crystal	symmetry	system	theory	remark	result
Ba5Al5Pb	P-6m2	Zn-for-Al substitution (3-fold site), sublattice concentration 1/15	DFT-PBEsol	-	D(E) averaged from about 0.4 eV below to about 0.4 eV above E_F 0.510 states/eV per atom
Hf5Zr	P-6m2	W-for-Hf substitution (site 2 of 3), sublattice concentration 1/20	DFT-PBE	-	D(E) averaged from about 0.4 eV below to about 0.4 eV above E_F 0.961 states/eV per atom
ordered Zn0.5Cd0.5O	P4/mmm	-	DFT-PBEsol	-	D(E) averaged from about 0.4 eV below to about 0.4 eV above E_F 0.043 states/eV per atom; alloy formation enthalpy from the Fm-3m parent compounds CdO and ZnO 109.1 meV atom⁻¹
TaNbC	P3m1	Cr-for-Nb substitution, sublattice concentration 1/9	DFT-r2SCAN	-	D(E) averaged from about 0.4 eV below to about 0.4 eV above E_F 0.345 states/eV per atom
delafossite PdCoO2	R-3m	N substituting for O, 12.5% N	DFT-PBE	-	D(E) averaged from about 0.4 eV below to about 0.4 eV above E_F 0.495 states/eV per atom
RuCo5Al6	P4/mmm	neutral O interstitial, supercell size: 24 atoms	DFT-PBEsol	-	D(E) averaged from about 0.4 eV below to about 0.4 eV above E_F 0.485 states/eV per atom
TaNbVN3	Amm2	-	DFT-r2SCAN	-	D(E) averaged from about 0.4 eV below to about 0.4 eV above E_F 0.127 states/eV per atom
NaAlSi	P4/nmm	Ge-for-Si substitution, sublattice concentration 1/8	optB86b-vdW	-	D(E) averaged from about 0.4 eV below to about 0.4 eV above E_F 0.141 states/eV per atom
Ta2VC3	I4/mmm	neutral Ta vacancy, supercell size: 30 atoms	DFT-PBEsol	-	D(E) averaged from about 0.4 eV below to about 0.4 eV above E_F 0.379 states/eV per atom
TaNbN2	P-6	-	rev-vdW-DF2	-	D(E) averaged from about 0.4 eV below to about 0.4 eV above E_F 0.117 states/eV per atom
PbGe7	Pmm2	-	DFT-PBE	-	D(E) averaged from about 0.4 eV below to about 0.4 eV above E_F 0.083 states/eV per atom
Ir3Ge7-type molybdenum antimonide	-	-	DFT-PBEsol	doubtful: the average over energy may be far from the value at the Fermi level itself, and can even change the other way	D(E) averaged from about 0.4 eV below to about 0.4 eV above E_F 0.707 states/eV per atom
Ti2TaNbNi4Al8	Fmm2	-	DFT-PBEsol	-	D(E) averaged from about 0.4 eV below to about 0.4 eV above E_F 0.753 states/eV per atom; alloy formation enthalpy from the Pmm2 parent compounds TiTaNi2Al4 and TiNbNi2Al4 -0.467 meV atom⁻¹
PtTe	R-3m	P substituting for Te, under +1% of biaxial strain in the (0001) plane, 12.5% P	rev-vdW-DF2	-	D(E) averaged from about 0.4 eV below to about 0.4 eV above E_F 0.461 states/eV per atom
epsilon-Fe2N-type tungsten semicarbide	-	Ti-for-W substitution, 16.7% Ti-doped	DFT-PBEsol	-	D(E) averaged from about 0.4 eV below to about 0.4 eV above E_F 0.434 states/eV per atom
TaNbCN	R3m	Sb-for-Nb substitution, sublattice concentration 1/7	DFT-PBEsol	-	D(E) averaged from about 0.4 eV below to about 0.4 eV above E_F 0.307 states/eV per atom
NbCrN	P4/nmm	Mn-for-Cr substitution, sublattice concentration 1/8	DFT-r2SCAN	doubtful	D(E) averaged from about 0.4 eV below to about 0.4 eV above E_F 0.397 states/eV per atom
D022 zirconium trialuminide	-	Hg-for-Al substitution (site 2 of 2), sublattice concentration 1/27	DFT-r2SCAN	-	D(E) averaged from about 0.4 eV below to about 0.4 eV above E_F 0.366 states/eV per atom
Nb8N5	Cmmm	W-for-Nb substitution (4-fold site), sublattice concentration 1/16	DFT-PBE	-	D(E) averaged from about 0.4 eV below to about 0.4 eV above E_F 0.539 states/eV per atom
Cu2NiO4	Imma	-	DFT-r2SCAN	-	D(E) averaged from about 0.4 eV below to about 0.4 eV above E_F 0.596 states/eV per atom
Hf4ZrN5	R-3m	-	DFT-PBE	-	D(E) averaged from about 0.4 eV below to about 0.4 eV above E_F 0.317 states/eV per atom
Ti2NbVN4	Pmmm	H-for-N substitution (next to 2 Nb and 4 Ti), 25% H-doped	DFT-r2SCAN	-	D(E) averaged from about 0.4 eV below to about 0.4 eV above E_F 0.529 states/eV per atom
Ti2ReB2	P4/mbm	Pb substituting for Re, 1 in 6	r2SCAN+rVV10	-	D(E) averaged from about 0.4 eV below to about 0.4 eV above E_F 0.278 states/eV per atom
Fe3Co2Ni	P4/mmm	Pd substituting for Ni, 1 in 4	DFT-PBE	-	D(E) averaged from about 0.4 eV below to about 0.4 eV above E_F 0.895 states/eV per atom; spin polarization around the Fermi energy -61.45 %; net magnetic moment of the simulation cell (spin only) 47.9 Bohr magnetons; largest single-site spin moment (m_max) 2.750 Bohr magnetons
Pd7Ga3	C2/m	In-for-Pd substitution (site 4 of 4), 14.3% In-doped	optB86b-vdW	-	D(E) averaged from about 0.4 eV below to about 0.4 eV above E_F 0.370 states/eV per atom
W2V2S5Te3	Cm	neutral S vacancy (site 2 of 5), supercell size: 24 atoms	PBE+D3(BJ)	-	D(E) averaged from about 0.4 eV below to about 0.4 eV above E_F 0.518 states/eV per atom; spin polarization around the Fermi energy -2.92 %; net magnetic moment of the simulation cell (spin only) 1.504 Bohr magnetons; largest single-site spin moment (m_max) 0.424 Bohr magnetons
Mg2ScTa	Pmm2	Nb substituting for Ta, 25% Nb	SCAN	-	D(E) averaged from about 0.4 eV below to about 0.4 eV above E_F 0.897 states/eV per atom
MnRuAs	P-62m	-	DFT-PBE	-	D(E) averaged from about 0.4 eV below to about 0.4 eV above E_F 0.573 states/eV per atom; spin polarization around the Fermi energy -27.09 %; largest single-site spin moment (m_max) 3.516 Bohr magnetons
ZrTiNbN3	Imm2	neutral antisite Ti on the Zr sublattice, supercell size: 30 atoms	DFT-r2SCAN	-	D(E) averaged from about 0.4 eV below to about 0.4 eV above E_F 0.401 states/eV per atom
ZrTaAlC	P-6m2	Hf-for-Zr substitution, 12.5% Hf-doped	optB88-vdW	-	D(E) averaged from about 0.4 eV below to about 0.4 eV above E_F 0.350 states/eV per atom
CoNi3Si8	Pmmm	neutral Ni vacancy (site 2 of 2), supercell size: 24 atoms	DFT (LDA)	-	D(E) averaged from about 0.4 eV below to about 0.4 eV above E_F 0.257 states/eV per atom
MgLaTl	P-62m	-	DFT-PBE	-	D(E) averaged from about 0.4 eV below to about 0.4 eV above E_F 0.516 states/eV per atom; Voigt–Reuss–Hill shear modulus 30.58 GPa; Young's modulus E in the Hill approximation 75.13 GPa; C11 77.04 GPa; C12 25.32 GPa; C13 32.40 GPa